First-principles data

Task: estimate the DD-PBE0 on HSE06 geometries result for B on Mg's site next to F on O's site in MgO (Fm-3m) (charge -1, spin 1/2, about Cs symmetry, nucleus: O with 5 Mg at 1.95 to 2.05 Å, 2.82 Å from the atom with the most spin).
Answer: isotropic ¹⁷O HFCC -49.0 MHz, axial component of the ¹⁷O hyperfine tensor, (A∥ − A_iso)/2 -5.59 MHz, electric quadrupole interaction constant eQV_zz/h of O-17 1.91 MHz and spin-up minus spin-down electron count in the atom's Voronoi cell 0.050 electrons

Q: What does r²SCAN on HSE06 geometries give for the scandium-hydrogen pair (Sc_{Hf}–Hᵢ) in monoclinic hafnia (charge -1, spin 1/2, about C1 symmetry, nucleus: O with 4 Hf at 2.11 to 2.28 Å, 2.19 Å from the atom with the most spin) (remark: this charge is never the stable one; in a test radical the isotropic part was over 25% off the all-electron value)?
A: The isotropic ¹⁷O HFCC is -14.7 MHz and the axial component of the ¹⁷O hyperfine tensor, (A∥ − A_iso)/2 is -7.61 MHz.

Q: What does hybrid DFT (HSE06) give for Al on Ti's site next to interstitial H in rutile TiO2 (P42/mnm) (charge -1, spin 1/2, about C1 symmetry, nucleus: O with 3 Ti at 1.88 to 2.03 Å, 2.03 Å from the atom with the most spin)?
A: The isotropic ¹⁷O HFCC is 5.69 MHz, the axial component of the ¹⁷O hyperfine tensor, (A∥ − A_iso)/2 is -2.52 MHz, the electric quadrupole interaction constant eQV_zz/h of O-17 is 1.35 MHz, the asymmetry parameter of the electric-field-gradient (EFG) tensor is 0.86, the spin-up minus spin-down electron count in the atom's Voronoi cell is 0.015 electrons and the s contribution to the site's PAW-sphere spin magnetisation is -0.001 electrons.

Q: What does hybrid DFT (HSE06) give for the fluorine-silicon pair (F_{O}–Si_{Hf}) in zircon-type hafnium silicate (charge 0, spin 1/2, about C1 symmetry, nucleus: O with 2 Si at 1.67 to 1.75 Å and 1 Hf at 2.25 Å, 1.75 Å from the atom with the most spin)?
A: The isotropic ¹⁷O HFCC is -19.5 MHz, the axial component of the ¹⁷O hyperfine tensor, (A∥ − A_iso)/2 is -6.17 MHz, the electric quadrupole interaction constant eQV_zz/h of O-17 is 4.50 MHz, the asymmetry parameter of the electric-field-gradient (EFG) tensor is 0.56, the spin-up minus spin-down electron count in the atom's Voronoi cell is 0.033 electrons and the s contribution to the site's PAW-sphere spin magnetisation is 0.002 electrons.

Task: estimate the DD-PBE0 on HSE06 geometries result for an interstitial potassium atom (Kᵢ) in low quartz (silica) (charge 0, spin 1/2, about C1 symmetry, nucleus: O with 2 Si at 1.58 to 1.68 Å, 1.68 Å from the atom with the most spin) (remark: this charge is never the stable one).
Answer: isotropic ¹⁷O HFCC -138 MHz, axial component of the ¹⁷O hyperfine tensor, (A∥ − A_iso)/2 -14.5 MHz, electric quadrupole interaction constant eQV_zz/h of O-17 -4.41 MHz and spin-up minus spin-down electron count in the atom's Voronoi cell 0.105 electrons

Q: What does hybrid DFT (HSE06) give for the oxygen-vacancy pair (O_{N}–Vac_{B}) in cubic boron nitride (charge -1, spin 1/2, about Cs symmetry, nucleus: O with 3 B at 1.52 Å, part of the defect, 2.82 Å from the atom with the most spin)?
A: The isotropic ¹⁷O HFCC is 3.18 MHz, the axial component of the ¹⁷O hyperfine tensor, (A∥ − A_iso)/2 is -0.51 MHz, the electric quadrupole interaction constant eQV_zz/h of O-17 is 8.53 MHz, the asymmetry parameter of the electric-field-gradient (EFG) tensor is 0.01, the spin-up minus spin-down electron count in the atom's Voronoi cell is 0.001 electrons and the local p-channel spin population (PAW-sphere projection) is 0.001 electrons.

Q: What does PBEsol on HSE06 geometries give for the magnesium-tin pair (Mg_{Ga}–Sn_{Ga}) in β-gallium(III) oxide (charge +1, spin 1/2, on the Ga site with 6 O at a mean 2.00 Å and the Ga site with 6 O at a mean 2.00 Å, about C1 symmetry, nucleus: O with 2 Ga at 1.92 to 2.09 Å and 1 Mg at 2.12 Å, with the most spin)?
A: The isotropic ¹⁷O HFCC is -21.7 MHz, the axial component of the ¹⁷O hyperfine tensor, (A∥ − A_iso)/2 is -76.8 MHz, the electric quadrupole interaction constant eQV_zz/h of O-17 is -6.35 MHz and the spin-up minus spin-down electron count in the atom's Voronoi cell is 0.527 electrons.

Task: estimate the r²SCAN on HSE06 geometries result for the silicon-tantalum pair (Si_{Hf}–Ta_{Hf}) in HZO (Pc, No. 7) (polar orthorhombic phase, Hf and Zr in alternate (001) planes, charge 0, spin 1/2, about C1 symmetry, nucleus: O with 2 Zr at 2.08 to 2.13 Å and 1 Ta at 2.14 Å, 2.14 Å from the atom with the most spin) (remark: this charge is never the stable one; in a test radical the isotropic part was over 25% off the all-electron value).
Answer: isotropic ¹⁷O HFCC -2.60 MHz and axial component of the ¹⁷O hyperfine tensor, (A∥ − A_iso)/2 -3.97 MHz

Q: What does PBEsol on HSE06 geometries give for Y on Al's site next to a vacancy of O in α-Al2O3 (R-3c) (charge +1, spin 1/2, about C1 symmetry, nucleus: O with 4 Al at 1.85 to 1.99 Å, 1.95 Å from the atom with the most spin)?
A: The isotropic ¹⁷O HFCC is -35.9 MHz, the axial component of the ¹⁷O hyperfine tensor, (A∥ − A_iso)/2 is -6.00 MHz, the electric quadrupole interaction constant eQV_zz/h of O-17 is 2.58 MHz and the spin-up minus spin-down electron count in the atom's Voronoi cell is 0.042 electrons.

Task: estimate the r²SCAN on HSE06 geometries result for the fluorine-fluorine pair (F_{O}–F_{O}) in bixbyite yttria (charge +1, spin 1/2, about C1 symmetry, nucleus: O with 4 Y at 2.22 to 2.33 Å, 4.23 Å from the atom with the most spin) (remark: this charge is never the stable one; in a test radical the isotropic part was over 25% off the all-electron value).
Answer: isotropic ¹⁷O HFCC -13.3 MHz and axial component of the ¹⁷O hyperfine tensor, (A∥ − A_iso)/2 -2.50 MHz

Q: What does PBEsol on HSE06 geometries give for manganese replacing germanium (Mn_{Ge}) in rutile germania (charge 0, spin 3/2, about D2h symmetry, nucleus: O with 2 Ge at 1.88 Å and 1 Mn at 1.91 Å, 1.91 Å from the atom with the most spin, mean of 2 alike)?
A: The isotropic ¹⁷O HFCC is 1.74 MHz, the axial component of the ¹⁷O hyperfine tensor, (A∥ − A_iso)/2 is 1.87 MHz, the electric quadrupole interaction constant eQV_zz/h of O-17 is 7.61 MHz and the spin-up minus spin-down electron count in the atom's Voronoi cell is 0.025 electrons.

Q: What does PBEsol on HSE06 geometries give for the fluorine-nitrogen pair (F_{O}–N_{O}) in baddeleyite (zirconium dioxide) (charge +1, spin 1/2, on the O site with 3 Zr at a mean 2.09 Å and the O site with 3 Zr at a mean 2.09 Å, about C1 symmetry, nucleus: O with 3 Zr at 2.04 to 2.18 Å, 2.73 Å from the atom with the most spin) (remark: this charge is never the stable one)?
A: The isotropic ¹⁷O HFCC is -12.6 MHz, the axial component of the ¹⁷O hyperfine tensor, (A∥ − A_iso)/2 is -8.25 MHz and the spin-up minus spin-down electron count in the atom's Voronoi cell is 0.052 electrons.

Q: What does DD-PBE0 on HSE06 geometries give for the copper-sulfur pair (Cu_{Zn}–S_{O}) in wurtzite zinc oxide (P6₃mc, No. 186) (charge 0, spin 1/2, about Cs symmetry, nucleus: O with 4 Zn at 1.97 to 1.98 Å, 5.4 Å from the atom with the most spin)?
A: The isotropic ¹⁷O HFCC is -4.13 MHz, the axial component of the ¹⁷O hyperfine tensor, (A∥ − A_iso)/2 is -1.23 MHz and the spin-up minus spin-down electron count in the atom's Voronoi cell is 0.007 electrons.

Q: What does hybrid DFT (HSE06) give for the aluminum-oxygen pair (Al_{Si}–O_{C}) in 4H-silicon carbide (4H polytype, charge 0, spin 1/2, on the hexagonal site of C and the quasi-cubic site of Si, about C1 symmetry, nucleus: O with 2 Si at 1.77 to 1.78 Å and 1 Al at 1.94 Å, part of the defect, 2.58 Å from the atom with the most spin)?
A: The isotropic ¹⁷O HFCC is -169 MHz, the axial component of the ¹⁷O hyperfine tensor, (A∥ − A_iso)/2 is -9.15 MHz, the electric quadrupole interaction constant eQV_zz/h of O-17 is 4.86 MHz, the asymmetry parameter of the electric-field-gradient (EFG) tensor is 0.82, the spin-up minus spin-down electron count in the atom's Voronoi cell is 0.106 electrons and the s contribution to the site's PAW-sphere spin magnetisation is 0.018 electrons.